At the DD-PBE0 on HSE06 geometries level, the Sc_{Hf}-F_{O} associate in HfZrO4 (Pc, monoclinic) (polar orthorhombic phase, Hf and Zr in alternate (001) planes, charge -1, spin 1/2, on the O site with 2 Hf and 1 Zr at a mean 2.11 Å, about C1 symmetry, nucleus: Zr with 7 O at 2.06 to 2.26 Å, 3.52 Å from the atom with the most spin) (remark: hardly checked against measurements for such a metal; much of the isotropic part may be the PAW potential's error; the isotropic part is numerically unsure by about 3 MHz; the orbital term is left out, and may be large; the isotropic part lacks core polarization) shows a ⁹¹Zr isotropic hyperfine coupling constant of -13.3 MHz.
According to ωB97X-D3(BJ), the transition state of the gas-phase ligand exchange Ir(Me-amd)(CO)2 + SiH2Cl2 → IrCl(CO)2 + SiH2ClN(C(CH3)(NCH3))(CH3) (singlet path; Me-amd: N,N'-dimethylacetamidinate) has a forming Si–N bond length of 1.89 Å and a Mayer bond order of the forming Si-N bond of 0.69.
At the r2SCAN on r2SCAN+rVV10 geometries level, intact adsorbed PH3 on bare amorphous Al2O3 substrate (coverage 0.90 per nm²) (remark: one small patch, and a learned potential made the glass) shows a change in vacuum level on adsorption (after minus before) of -0.90 eV.
At the detailed balance with unit sticking on optB88-vdW//rev-vdW-DF2 level, AlH2(acetylacetonate) adsorbed on Al-terminated Ni2Al3(10-11) (acac: acetylacetonate) (remark: the same calculation in rev-vdW-DF2 missed its lab check on binding energies; a bond is so stretched that an adsorbate may be little more than its pieces) shows a desorption rate constant at 200 °C, log10(k/s⁻¹) of -12.9, a desorption rate constant at 300 °C, log10(k/s⁻¹) of -7.2 and a desorption rate constant at 400 °C, log10(k/s⁻¹) of -3.2.